Compound & Symmetry & Theory & Result \\
\hline
ScCoGe (scandium cobalt germanide) & P4/nmm, No. 129 & DFT-r2SCAN & Drude plasma energy ħΩ_p 2.70 eV; Fermi-surface rms average of v_F 3.55 ×10⁵ m/s; ρλ 25.4 ×10⁻¹⁶ Ω m²; lowest plasma frequency ω_p 2.55 eV; max. plasma freq. 2.97 eV; electrical resistivity times electron mean free path (ρ·λ) for transport along the best axis 22.3 ×10⁻¹⁶ Ω m² \\
CuGeSe3 & P21/m, No. 11 & r2SCAN+rVV10 & Drude plasma energy ħΩ_p 2.94 eV; Fermi-surface rms average of v_F 5.44 ×10⁵ m/s; ρλ 31.6 ×10⁻¹⁶ Ω m²; lowest plasma frequency ω_p 0.33 eV; max. plasma freq. 4.07 eV; electrical resistivity times electron mean free path (ρ·λ) for transport along the best axis 16.4 ×10⁻¹⁶ Ω m² \\
MnAgAu2 intermetallic & Fm-3m, No. 225 & DFT-r2SCAN & Drude plasma energy ħΩ_p 6.16 eV; Fermi-surface rms average of v_F 9.44 ×10⁵ m/s; ρλ 12.5 ×10⁻¹⁶ Ω m² \\
Zr3P (zirconium phosphide) & P42/n, No. 86 & DFT-r2SCAN & Drude plasma energy ħΩ_p 1.54 eV; Fermi-surface rms average of v_F 1.56 ×10⁵ m/s; ρλ 35.2 ×10⁻¹⁶ Ω m²; lowest plasma frequency ω_p 1.45 eV; max. plasma freq. 1.70 eV; electrical resistivity times electron mean free path (ρ·λ) for transport along the best axis 30.8 ×10⁻¹⁶ Ω m² \\
Ti5Rh6Au & Immm & DFT-r2SCAN & Drude plasma energy ħΩ_p 2.90 eV; Fermi-surface rms average of v_F 2.71 ×10⁵ m/s; ρλ 18.0 ×10⁻¹⁶ Ω m²; lowest plasma frequency ω_p 2.40 eV; max. plasma freq. 3.69 eV; electrical resistivity times electron mean free path (ρ·λ) for transport along the best axis 11.2 ×10⁻¹⁶ Ω m² \\
YZrCu intermetallic & C2/m, No. 12 & DFT-r2SCAN & Drude plasma energy ħΩ_p 2.56 eV; Fermi-surface rms average of v_F 2.35 ×10⁵ m/s; ρλ 19.3 ×10⁻¹⁶ Ω m²; lowest plasma frequency ω_p 1.95 eV; max. plasma freq. 3.09 eV; electrical resistivity times electron mean free path (ρ·λ) for transport along the best axis 14.8 ×10⁻¹⁶ Ω m² \\
V3Fe5B2 & P4/mbm & DFT-r2SCAN & Drude plasma energy ħΩ_p 2.72 eV; Fermi-surface rms average of v_F 2.82 ×10⁵ m/s; ρλ 20.1 ×10⁻¹⁶ Ω m²; lowest plasma frequency ω_p 1.25 eV; max. plasma freq. 4.37 eV; electrical resistivity times electron mean free path (ρ·λ) for transport along the best axis 8.31 ×10⁻¹⁶ Ω m² \\
Pd8Sn2Se & C2/m & DFT-r2SCAN & Drude plasma energy ħΩ_p 4.09 eV; Fermi-surface rms average of v_F 5.12 ×10⁵ m/s; ρλ 16.7 ×10⁻¹⁶ Ω m²; lowest plasma frequency ω_p 2.54 eV; max. plasma freq. 5.60 eV; electrical resistivity times electron mean free path (ρ·λ) for transport along the best axis 10.0 ×10⁻¹⁶ Ω m² \\
MgHfIr2 & P4/mmm & DFT-r2SCAN & Drude plasma energy ħΩ_p 2.88 eV; Fermi-surface rms average of v_F 7.02 ×10⁵ m/s; ρλ 44.6 ×10⁻¹⁶ Ω m²; lowest plasma frequency ω_p 2.37 eV; max. plasma freq. 3.68 eV; electrical resistivity times electron mean free path (ρ·λ) for transport along the best axis 27.5 ×10⁻¹⁶ Ω m² \\
ScInSn intermetallic & P21/c, No. 14 & DFT-r2SCAN & Drude plasma energy ħΩ_p 3.20 eV; Fermi-surface rms average of v_F 5.11 ×10⁵ m/s; ρλ 26.6 ×10⁻¹⁶ Ω m²; lowest plasma frequency ω_p 2.94 eV; max. plasma freq. 3.53 eV; electrical resistivity times electron mean free path (ρ·λ) for transport along the best axis 21.9 ×10⁻¹⁶ Ω m² \\
Y3CuSi3 & C2/m & DFT-r2SCAN & Drude plasma energy ħΩ_p 1.72 eV; Fermi-surface rms average of v_F 2.76 ×10⁵ m/s; ρλ 51.2 ×10⁻¹⁶ Ω m²; lowest plasma frequency ω_p 1.37 eV; max. plasma freq. 2.03 eV; electrical resistivity times electron mean free path (ρ·λ) for transport along the best axis 33.9 ×10⁻¹⁶ Ω m² \\
TiAgZn4 intermetallic & P4/mmm, No. 123 & DFT-r2SCAN & Drude plasma energy ħΩ_p 4.92 eV; Fermi-surface rms average of v_F 7.20 ×10⁵ m/s; ρλ 15.2 ×10⁻¹⁶ Ω m²; lowest plasma frequency ω_p 3.70 eV; max. plasma freq. 5.43 eV; electrical resistivity times electron mean free path (ρ·λ) for transport along the best axis 12.7 ×10⁻¹⁶ Ω m² \\
TaNb2Mo intermetallic & P4/mmm, No. 123 & DFT-r2SCAN & Drude plasma energy ħΩ_p 7.78 eV; Fermi-surface rms average of v_F 6.07 ×10⁵ m/s; ρλ 5.51 ×10⁻¹⁶ Ω m²; lowest plasma frequency ω_p 7.76 eV; max. plasma freq. 7.81 eV; electrical resistivity times electron mean free path (ρ·λ) for transport along the best axis 5.44 ×10⁻¹⁶ Ω m² \\
SrCuZnGa & R3m & DFT-r2SCAN & Drude plasma energy ħΩ_p 5.14 eV; Fermi-surface rms average of v_F 6.33 ×10⁵ m/s; ρλ 13.8 ×10⁻¹⁶ Ω m²; lowest plasma frequency ω_p 3.30 eV; max. plasma freq. 5.85 eV; electrical resistivity times electron mean free path (ρ·λ) for transport along the best axis 11.1 ×10⁻¹⁶ Ω m² \\
La4ZnIn3 intermetallic & P4/mmm, No. 123 & DFT-r2SCAN & Drude plasma energy ħΩ_p 3.08 eV; Fermi-surface rms average of v_F 4.07 ×10⁵ m/s; ρλ 26.6 ×10⁻¹⁶ Ω m²; lowest plasma frequency ω_p 3.06 eV; max. plasma freq. 3.09 eV; electrical resistivity times electron mean free path (ρ·λ) for transport along the best axis 26.1 ×10⁻¹⁶ Ω m² \\
Y6CoS4 (yttrium cobalt sulfide) & Cmcm, No. 63 & DFT-r2SCAN & Drude plasma energy ħΩ_p 2.33 eV; Fermi-surface rms average of v_F 3.41 ×10⁵ m/s; ρλ 33.5 ×10⁻¹⁶ Ω m²; lowest plasma frequency ω_p 2.01 eV; max. plasma freq. 2.57 eV; electrical resistivity times electron mean free path (ρ·λ) for transport along the best axis 27.8 ×10⁻¹⁶ Ω m² \\
Mg5Ag2Ga intermetallic & Pbam, No. 55 & DFT-r2SCAN & Drude plasma energy ħΩ_p 5.10 eV; Fermi-surface rms average of v_F 8.08 ×10⁵ m/s; ρλ 16.4 ×10⁻¹⁶ Ω m²; lowest plasma frequency ω_p 4.82 eV; max. plasma freq. 5.31 eV; electrical resistivity times electron mean free path (ρ·λ) for transport along the best axis 15.5 ×10⁻¹⁶ Ω m² \\
In8GaSn6 intermetallic & R-3, No. 148 & DFT-r2SCAN & Drude plasma energy ħΩ_p 4.73 eV; Fermi-surface rms average of v_F 7.68 ×10⁵ m/s; ρλ 18.0 ×10⁻¹⁶ Ω m²; lowest plasma frequency ω_p 4.33 eV; max. plasma freq. 5.45 eV; electrical resistivity times electron mean free path (ρ·λ) for transport along the best axis 13.8 ×10⁻¹⁶ Ω m² \\
Ba2DyReO6 (barium dysprosium rhenium oxide) & Fm-3m, No. 225 & DFT-r2SCAN & Drude plasma energy ħΩ_p 1.69 eV; Fermi-surface rms average of v_F 2.00 ×10⁵ m/s; ρλ 35.5 ×10⁻¹⁶ Ω m² \\
Hf4IrCu intermetallic & Cmmm, No. 65 & DFT-r2SCAN & Drude plasma energy ħΩ_p 3.29 eV; Fermi-surface rms average of v_F 4.17 ×10⁵ m/s; ρλ 20.2 ×10⁻¹⁶ Ω m²; lowest plasma frequency ω_p 3.17 eV; max. plasma freq. 3.44 eV; electrical resistivity times electron mean free path (ρ·λ) for transport along the best axis 18.3 ×10⁻¹⁶ Ω m² \\
Y2PdZn intermetallic & P4/mmm, No. 123 & DFT-r2SCAN & Drude plasma energy ħΩ_p 4.42 eV; Fermi-surface rms average of v_F 5.48 ×10⁵ m/s; ρλ 14.0 ×10⁻¹⁶ Ω m²; lowest plasma frequency ω_p 4.12 eV; max. plasma freq. 4.57 eV; electrical resistivity times electron mean free path (ρ·λ) for transport along the best axis 13.2 ×10⁻¹⁶ Ω m² \\
Ca2NiPd3As4 & P-4m2 & DFT-r2SCAN & Drude plasma energy ħΩ_p 4.07 eV; Fermi-surface rms average of v_F 5.17 ×10⁵ m/s; ρλ 16.7 ×10⁻¹⁶ Ω m²; lowest plasma frequency ω_p 3.33 eV; max. plasma freq. 4.39 eV; electrical resistivity times electron mean free path (ρ·λ) for transport along the best axis 14.0 ×10⁻¹⁶ Ω m² \\
Pt12CuIn3 intermetallic & P4/mmm, No. 123 & DFT-r2SCAN & Drude plasma energy ħΩ_p 4.03 eV; Fermi-surface rms average of v_F 3.12 ×10⁵ m/s; ρλ 10.5 ×10⁻¹⁶ Ω m²; lowest plasma frequency ω_p 3.24 eV; max. plasma freq. 4.38 eV; electrical resistivity times electron mean free path (ρ·λ) for transport along the best axis 9.06 ×10⁻¹⁶ Ω m² \\
Sc2HfAl6 intermetallic & P6/mmm, No. 191 & DFT-r2SCAN & Drude plasma energy ħΩ_p 4.38 eV; Fermi-surface rms average of v_F 6.54 ×10⁵ m/s; ρλ 17.3 ×10⁻¹⁶ Ω m²; lowest plasma frequency ω_p 3.01 eV; max. plasma freq. 6.27 eV; electrical resistivity times electron mean free path (ρ·λ) for transport along the best axis 8.88 ×10⁻¹⁶ Ω m² \\
Sr2Au3GaGe4 (strontium gold gallium germanide) & P-4m2, No. 115 & DFT-r2SCAN & Drude plasma energy ħΩ_p 4.16 eV; Fermi-surface rms average of v_F 7.39 ×10⁵ m/s; ρλ 22.1 ×10⁻¹⁶ Ω m²; lowest plasma frequency ω_p 2.60 eV; max. plasma freq. 4.75 eV; electrical resistivity times electron mean free path (ρ·λ) for transport along the best axis 17.5 ×10⁻¹⁶ Ω m² \\
Pt2RhGa intermetallic & P4/mmm, No. 123 & DFT-r2SCAN & Drude plasma energy ħΩ_p 5.64 eV; Fermi-surface rms average of v_F 5.20 ×10⁵ m/s; ρλ 8.33 ×10⁻¹⁶ Ω m²; lowest plasma frequency ω_p 5.10 eV; max. plasma freq. 5.90 eV; electrical resistivity times electron mean free path (ρ·λ) for transport along the best axis 7.82 ×10⁻¹⁶ Ω m² \\
K2Mg5Pb3 intermetallic & I4/mmm, No. 139 & DFT-r2SCAN & Drude plasma energy ħΩ_p 1.82 eV; Fermi-surface rms average of v_F 3.23 ×10⁵ m/s; ρλ 52.8 ×10⁻¹⁶ Ω m²; lowest plasma frequency ω_p 0.45 eV; max. plasma freq. 2.21 eV; electrical resistivity times electron mean free path (ρ·λ) for transport along the best axis 36.3 ×10⁻¹⁶ Ω m² \\
Sc2NiAg intermetallic & P4/mmm, No. 123 & DFT-r2SCAN & Drude plasma energy ħΩ_p 5.72 eV; Fermi-surface rms average of v_F 5.44 ×10⁵ m/s; ρλ 8.48 ×10⁻¹⁶ Ω m²; lowest plasma frequency ω_p 5.63 eV; max. plasma freq. 5.76 eV; electrical resistivity times electron mean free path (ρ·λ) for transport along the best axis 8.39 ×10⁻¹⁶ Ω m² \\
AgZn5Al6 intermetallic & Cmmm, No. 65 & DFT-r2SCAN & Drude plasma energy ħΩ_p 9.89 eV; Fermi-surface rms average of v_F 14.0 ×10⁵ m/s; ρλ 7.37 ×10⁻¹⁶ Ω m²; lowest plasma frequency ω_p 9.48 eV; max. plasma freq. 10.56 eV; electrical resistivity times electron mean free path (ρ·λ) for transport along the best axis 6.54 ×10⁻¹⁶ Ω m² \\
Ca2GaRhO6 & P21/c & DFT-r2SCAN & Drude plasma energy ħΩ_p 1.30 eV; Fermi-surface rms average of v_F 1.47 ×10⁵ m/s; ρλ 45.2 ×10⁻¹⁶ Ω m²; lowest plasma frequency ω_p 1.12 eV; max. plasma freq. 1.53 eV; electrical resistivity times electron mean free path (ρ·λ) for transport along the best axis 34.3 ×10⁻¹⁶ Ω m² \\
Ti2Pd3Ag intermetallic & P4mm, No. 99 & DFT-r2SCAN & Drude plasma energy ħΩ_p 3.84 eV; Fermi-surface rms average of v_F 5.02 ×10⁵ m/s; ρλ 17.4 ×10⁻¹⁶ Ω m²; lowest plasma frequency ω_p 2.95 eV; max. plasma freq. 4.22 eV; electrical resistivity times electron mean free path (ρ·λ) for transport along the best axis 14.4 ×10⁻¹⁶ Ω m² \\
Ba2CaZn6 & P6/mmm & DFT-r2SCAN & Drude plasma energy ħΩ_p 4.51 eV; Fermi-surface rms average of v_F 5.56 ×10⁵ m/s; ρλ 15.1 ×10⁻¹⁶ Ω m²; lowest plasma frequency ω_p 4.38 eV; max. plasma freq. 4.74 eV; electrical resistivity times electron mean free path (ρ·λ) for transport along the best axis 11.6 ×10⁻¹⁶ Ω m² \\